1. AlN, point defect Ag_Al, charge -1, spin 1/2, about C3v symmetry, nucleus: Al with 4 N at 1.86 to 1.91 Å, 1.86 Å from the atom with the most spin, mean of 3 alike: HSE06 hybrid DFT aluminum-27 nuclear quadrupole coupling eQV_zz/h 3.99 MHz, EFG asymmetry (V_xx − V_yy)/V_zz 0.44, spin density integrated over the atom's Voronoi cell 0.000 electrons, l = 0 projected spin population in the atom's PAW sphere -0.002 electrons, net p-electron spin within the atom's projector augmented-wave sphere -0.002 electrons, d contribution to the site's PAW-sphere spin magnetisation 0.002 electrons